Computed values

- ThNb4C5 (space group C2/m): r2SCAN volume per atom 12.9 Å³/atom
- Au$_3$Ti$_4$N$_3$ (space group R$\bar{3}$m, no. 166): r2SCAN volume per atom 12.7 Å³/atom
- Hf$_2$NiCu (space group P2$_1$/m, no. 11), no spin: PBE volume per atom 16.8 Å³/atom
- KPdAlBr6 (space group P21/m): r²SCAN+rVV10 volume per atom 31.8 Å³/atom